CH2CH2I(ads) on Cl-precovered Rh(111) with an Cl areal density of 6.0 × 10^14 cm⁻², cell cross-section 1.01 nm^2
functional: rev-vdW-DF2
sum of net atomic Bader charges over the adsorbate: 0.17 e
work function change upon adsorption, ΔΦ: -0.40 eV
wavenumber of the stiffest harmonic adsorbate mode: 3056 cm-1

sapphire (Al2O3), Y replacing Al complexed with an O interstitial, global-minimum configuration found for each charge state
functional: HSE
remark: the supercell may bias an open shell's anisotropy; not checked against measurements
shift of the defect formation energy on -1.5% hydrostatic volume change, q = +1, Fermi level pinned at the valence band maximum: 533 meV
shift of the defect formation energy on +1.5% hydrostatic volume change, q = +1, Fermi level pinned at the valence band maximum: -521 meV
formation energy at -2% (001) biaxial strain relative to the unstrained crystal, charge state +1, Fermi level at the valence band maximum: 1419 meV
formation energy at +2% (001) biaxial strain relative to the unstrained crystal, charge state +1, Fermi level at the valence band maximum: -1140 meV
formation energy at -1% strain under [100] uniaxial stress relative to the unstrained crystal, charge state +1, energetically most favourable orientation, Fermi level at the valence band maximum: 192 meV
formation energy at +1% strain under [100] uniaxial stress relative to the unstrained crystal, charge state +1, energetically most favourable orientation, Fermi level at the valence band maximum: -239 meV

the reaction Ni(acac)2* → Ni(acac)* + acac* on Al-terminated Ni2Al3(10-11), acac: acetylacetonate
functional: rev-vdW-DF2
remark: this method puts whole depositions too far uphill
reaction energy at infinite separation of the adsorbed species: -1.46 eV

ZnO(0001) (wurtzite, hydroxylated, 5.6 bridging OH/nm²), O atom (bonded to C, and to 2 Zn of the surface) of intact adsorbed hexafluoroacetylacetone (enol), surface coverage 0.92 nm⁻²
functional: r2SCAN ΔSCF on r2SCAN+rVV10 geometries
remark: its lab check passed, but had no case like this; the slab has an unscreened polarization field; a bond of the surface opens
final-state (screening) contribution to the O 1s binding energy shift from the substrate line: 0.76 eV

β-Si3N4, Cd replacing Si, charge 0, spin 1, about Cs symmetry, nucleus: Si with 4 N at 1.72 to 1.73 Å, 1.73 Å from the atom with the most spin
functional: HSE
remark: the isotropic part lacks core polarization
smallest-magnitude principal value of the ²⁹Si hyperfine tensor: 14.0 MHz
²⁹Si principal hyperfine coupling constant (intermediate in magnitude): 14.4 MHz
²⁹Si A-tensor eigenvalue of greatest magnitude: 14.5 MHz

wurtzite GaN, Fe replacing Ga complexed with a Ga vacancy defect, global-minimum configuration found for each charge state
functional: r²SCAN
remark: the spin is unsure; not checked against measurements
lowest diagonal component of the elastic dipole tensor in its principal axes, for charge state -1 and a Fermi level at the valence band edge (positive if it swells the crystal): 0.5 eV
middle of the three eigenvalues of the elastic dipole P, charge state q = -1, Fermi level pinned at the VBM, P > 0 for expansion: 1.5 eV
elastic dipole tensor, max. principal value (q = -1, E_F at VBM, > 0 for expansion): 5.1 eV

amorphous In-Ga-O with In:Ga = 1:2, O atom (bonded to 2 In and 2 Ga; to 1 In and 2 Ga without the defect; 2.84 Å from the defect) at interstitial H (charge -1; as H on metal; nearest metals Ga at 1.8 Å, In at 2.0 Å, In at 2.1 Å, Ga at 3.0 Å and Ga at 3.6 Å)
functional: LAK on r2SCAN geometries
remark: such values missed their lab check; a learned potential made the glass; usually not the lowest form at this charge
C_Q (e²qQ/h) of ¹⁷O: -2.15 MHz

amorphous phase of In-Ga-Zn-O with 1:2:1 cation stoichiometry, Ga atom (bonded to 4 O; to 5 O without the defect; 2.35 Å from the defect) at an O vacancy (charge +2; the missing O was bonded to 1 In and 2 Ga; nearest metals Ga at 2.1 Å, Ga at 2.3 Å, In at 3.2 Å, In at 3.4 Å and Ga at 3.5 Å)
functional: r²SCAN
remark: such values missed their lab check; a learned potential made the glass; the structure isn't a minimum in HSE06; includes a lasting rearrangement of the glass
quadrupole interaction constant C_Q of the ⁷¹Ga nucleus: 34.5 MHz
quadrupolar asymmetry parameter η_Q: 0.66

diamond cubic Si in Fd-3m, S on Si's site next to Zn on Si's site, charge +1, spin 1/2, about Cs symmetry, nucleus: Si with 4 Si at 2.35 to 2.37 Å, 2.36 Å from the atom with the most spin, mean of 2 alike
functional: DD-PBE0 on HSE06 geometries
remark: probably depends on the cell's size; the isotropic part lacks core polarization
²⁹Si Fermi contact term: -5.43 MHz
A_dip(²⁹Si) (A∥ = A_iso + 2A_dip): -4.72 MHz

HI(ads) → H(ads) + I(ads) over Ru(0001) at 9.8 nm⁻² CO precoverage, cell cross-section 1.02 nm^2
functional: harmonic transition-state theory on RPBE//rev-vdW-DF2
remark: the saddle is mainly another motion than the bond's breaking; the reactant is unbound in this method, so this means little
lg(k_fwd/s⁻¹) at 200 °C: 12.1
lg(k_fwd/s⁻¹) at 300 °C: 12.3
lg(k_fwd/s⁻¹) at 400 °C: 12.4

the product complex of the gas-phase protolysis Ir(MeCp)(chd) + HBr → Ir(chd)Br + MeCpH, singlet; MeCpH: 1-methylcyclopentadiene, chd: 1,3-cyclohexadiene
functional: PW6B95-D3(BJ)//ωB97X-D3(BJ)
remark: not checked against measurements
enthalpy minus the summed enthalpies of the isolated reactants, all at 298 K: -40.5 kJ/mol

HF-induced splitting of the Si–N bond in a water-solvated silicon nitride cluster (Si(OH)3-NHSiH3), without additional explicit water molecules, etchant 1 mol L⁻¹, associative route
functional: B3LYP-D4/C-PCM
remark: this method missed its lab check; ωB97M-V's Si-N barriers are far below those from measured etch rates
free energy rise between the two structures that determine the ωB97M-V barrier (25 °C): 50.2 kJ/mol

amorphous phase of ZrSiO4, reaction Si-O + H2 → Si-H + H-O of one molecule with one Si-O bond, for one 1.61 Å Si–O bond chosen for a low-energy transition state, attacked Si bonded to 4 O, leaving O bonded to 1 Si and 1 Zr with a bond angle of 126°
functional: rev-vdW-DF2 on r2SCAN+rVV10 geometries
remark: not checked against measurements; a learned potential made the glass; the search is unsure in glasses with a metal
energy of the molecular precursor state relative to the gas-phase molecule plus the empty glass: 0.01 eV

OH-terminated amorphous SiO2 (4.1 OH nm⁻²), loss peak (mostly the antisymmetric deformation of CH3 bonded to N; the higher in wavenumber of 2 such) in the infrared difference spectrum (after less before, reacting groups only, field normal to the surface, 20 cm-1 line width) of the step O-H* + O-Hf(C5H5)(NMe2)2* → (O)2Hf(C5H5)(NMe2)* + HNMe2 (earlier: HfCp(NMe2)3 binds at O-H and loses NMe2 as HNMe2), supercell cross-section 1.5 nm²
functional: r2SCAN+rVV10
remark: such values missed their lab check in r2SCAN+rVV10; one small patch, and a learned potential made the glass; the product may have lower forms
harm. freq.: 1478 cm-1

amorphous In-Ga-O with In:Ga = 1:1, Ga atom (bonded to 5 O at 1.81 to 2.09 Å), sample 8, generated by quenching, no defect introduced
functional: r²SCAN
remark: such values missed their lab check; a learned potential made the glass
quadrupole interaction constant C_Q of the ⁷¹Ga nucleus: -15.3 MHz
quadrupolar asymmetry parameter η_Q: 0.52

baddeleyite-type HfO2, Mg replacing Hf complexed with Sc replacing Hf, charge -1, atom: Mg with 7 O at 2.03 to 2.30 Å, part of the defect
functional: PBEsol ΔSCF on r2SCAN geometries
remark: such values missed their lab check, which had only other elements; the frozen core may make Mg's shifts 10 to 20% too large
Mg 2p binding energy minus that of magnesium substituting for hafnium in charge state -2: 0.41 eV

one Ca atom on a free-standing octahedral (1T) SnS2 monolayer missing one S atom from the upper face and a nearest S atom from the lower face, adsorption geometry, 46-atom sheet under periodic boundary conditions
functional: r2SCAN+rVV10
highest occupied eigenvalue aligned to the electrostatic vacuum potential on the atom's side: -4.91 eV
LUMO energy referenced to vacuum at the atom-bearing face: -3.92 eV

formation of 2 O* from O2* on the Si-terminated (112) facet of tetragonal WSi2 initially covered by 12.9 O adatoms per nm², cell cross-section 1.24 nm^2
functional: rev-vdW-DF2
remark: not checked against measurements; the surface itself rearranges; the layer rearranges into a higher form than its reference, and a lower one may exist; it may split as it lands; may include a further rebuilding of the surface
reaction energy at infinite separation of the adsorbed species: -4.22 eV

N2 adsorbed on Mo(110) precovered with 1.7 PhEt per nm², 1.75 nm² cell, PhEt: ethylbenzene
functional: rev-vdW-DF2
remark: this method missed its lab check on clean surfaces; the search may have missed a lower arrangement of the layer; the clean surface's cell may differ in width
adsorption energy relative to that on the clean surface (positive = destabilized): -0.03 eV

lateral Sn transport along the coincidence interface of the (111) face of Cu with the Si-terminated (111) face of 3C-SiC, 13:9 lattice match, 13.9° rotation, strains of -1.4% and -1.4% in SiC
functional: r²SCAN
remark: this method missed its lab check; an idealized interface
segregation energy relative to the most stable site in bulk Cu (negative = favourable): -0.28 eV

Sr/Mo co-substituted Pca2₁ ZrO2 (Sr on 6.25% of cation sites, Mo on 6.25% of cation sites), zero stress, single Zr28Sr2Mo2O64 SQS cell, homogeneous polarization switching with polar and spacer layers interchanged
functional: GGA-PBEsol
remark: not checked against measurements
ferroelectric switching barrier: 16.8 meV per formula unit
E_reversed − E_initial (dopants fixed in place): -5.2 meV per formula unit
half the switched polarization along c: 51.9 μC cm⁻²

polar Pca2₁ HfO2 containing Ba on 6.25% of cation sites together with compensating O-site vacancies on 3.12% of O sites, +2% biaxially strained (111) film, disorder represented by a single Hf30Ba2O62 SQS, concerted polarization flip via Pbcm as the oxygens pass between cations from one side of their plane to the other
functional: HSE06 on r2SCAN+rVV10 geometries
theoretical band gap (at the transition state): 5.04 eV

zinc-blende InP in F-43m, Se on P's site next to a vacancy of In, in its lowest form at each charge
functional: DD-r2SCAN
remark: the spin is unsure
lowest eigenvalue of the elastic dipole tensor in charge state 0 (positive for lattice expansion): -3.1 eV
second-largest principal component of the elastic dipole tensor for charge state 0 (positive if the defect expands the lattice): -3.1 eV
largest eigenvalue of the defect force-dipole tensor at charge 0 (positive when the defect expands the lattice): 0.5 eV

Al(CH3)2Cl/Al3Ti(110) (Al termination, N(CH3)2 precoverage 3.6 nm⁻²), cell cross-section 1.4 nm^2
functional: rev-vdW-DF2
remark: an adsorbed state may be short-lived
sum of net atomic Bader charges over the adsorbate: -0.04 e
work function change upon adsorption, ΔΦ: 0.26 eV
wavenumber of the stiffest harmonic adsorbate mode: 3017 cm-1

amorphous phase of In-Ga-Zn-O with 1:4:1 cation stoichiometry, Zn atom (bonded to 5 O; to 4 O without the defect; 3.07 Å from the defect) at interstitial H (charge -1; as a hydroxyl; nearest metals Ga at 2.4 Å, Ga at 2.6 Å, Zn at 2.7 Å, Ga at 2.8 Å and In at 3.0 Å)
functional: LAK on r2SCAN geometries
remark: such values missed their lab check; a learned potential made the glass; it may ionize in a larger cell; metals trap two of the electrons, and in HSE06 such forms are almost never as stable as charge +1
QCC C_Q for Zn-67: 40.1 MHz

HBr-treated bixbyite Y2O3(111) (bare before treatment, 4.6 HBr/nm² adsorbed), 1.94 nm^2 surface supercell
functional: r2SCAN+rVV10
remark: a rebuilt layer, which a real surface needn't reach
mean QTAIM (Bader) atomic charge in the starting surface, surface Y subsequently bonded to 1 added Br: 2.19 e
mean Bader charge of surface Y bonded to 1 added Br, after modification: 2.23 e
mean interatomic distance, prior to modification, along the Y–O back bonds that stay intact, for surface Y binding 1 added Br: 2.268 Å
average length of the unbroken Y–O back bonds after surface modification, for surface Y atoms with 1 added Br attached: 2.311 Å

4H-SiC(0001) with a monolayer of OH bonded atop the surface Si atoms, one per Si, reaction O-H* + ZnEt2 → O-ZnEt* + C2H6 (first ligand exchange), slab area 0.98 nm² per cell
functional: HSE06-D3(BJ)//r2SCAN+rVV10 with a CCSD(T) cluster correction
remark: r2SCAN+rVV10 missed its lab check on barriers; on the hexagonally stacked one of this polytype's two terraces
activation energy from the adsorbed state: 0.61 eV
relative energy of the TS (separated reactants = 0): 0.04 eV
transition-state energy relative to the adsorbed products: 2.22 eV
overall E_a (max. rise from any state to a later state, incl. desorption): 0.61 eV

amorphous In-Ga-O with In:Ga = 3:1, Ga atom (bonded to 4 O; to 5 O without the defect; 3.54 Å from the defect) at interstitial H (charge +1; as a hydroxyl; nearest metals Ga at 2.4 Å, In at 2.6 Å, In at 2.7 Å, In at 2.8 Å and In at 3.1 Å)
functional: r²SCAN
remark: such values missed their lab check; a learned potential made the glass; the sign means little, as η is near 1
quadrupole interaction constant C_Q of the ⁷¹Ga nucleus: 9.1 MHz
quadrupolar asymmetry parameter η_Q: 0.99

GaP (F-43m) with 6.25% of the Ga atoms replaced by Cd (1.5×10²¹ cm⁻³), periodic neutral impurities, r2SCAN lattice of the undoped host, spin-orbit coupling neglected
functional: r²SCAN
remark: the same calculation in HSE06 missed its lab check
hole conductivity effective mass: 0.510 mₑ
unscreened plasma frequency: 2.04 eV

OsAl in Pm-3m, no. 221, freestanding 0.78-nm-thick (111)-oriented thin film, 9 atomic layers, Al-terminated on both sides, T = 300 K, transport along [10-1]
functional: PBEsol on rescaled r2SCAN geometries
remark: not checked against measurements
conductance per unit width in the ballistic limit (Fermi energy shifted by -0.2 eV): 8.59 G₀/nm
conductance per unit width in the ballistic limit (Fermi energy shifted by -0.1 eV): 7.02 G₀/nm
conductance per unit width in the ballistic limit (Fermi energy shifted by +0.1 eV): 8.21 G₀/nm
conductance per unit width in the ballistic limit (Fermi energy shifted by +0.2 eV): 7.60 G₀/nm

amorphous Ga-Zn-O with Ga:Zn = 2:1, Zn atom (with a share of the trapped electrons; neighbours O at 1.94, 1.96 and 2.25 Å; nearest metal Zn at 2.42 Å; 1.64 Å from the defect) at an O vacancy (charge 0; the missing O was bonded to 2 Ga and 2 Zn; nearest metals Zn at 1.6 Å, Zn at 1.6 Å, Ga at 1.9 Å, Ga at 2.5 Å and Ga at 3.5 Å)
functional: LAK on r2SCAN geometries
remark: such values missed their lab check; a learned potential made the glass
QCC C_Q for Zn-67: 26.5 MHz
quadrupolar asymmetry parameter η_Q: 0.22

Rh(CH2CHCH2)(CO)2 adsorbed on Si-terminated MnP-type RhSi(011) (axes b < a < c) precovered with 3.8 CH2CHCH2 per nm², cell cross-section 1.58 nm^2
functional: RPBE//rev-vdW-DF2
remark: the same calculation in rev-vdW-DF2 missed its lab check on clean surfaces; the layer has a lower arrangement that the search missed
adsorption energy (negative values indicate binding): 1.12 eV
adsorption energy relative to that on the clean surface (positive = destabilized): 2.16 eV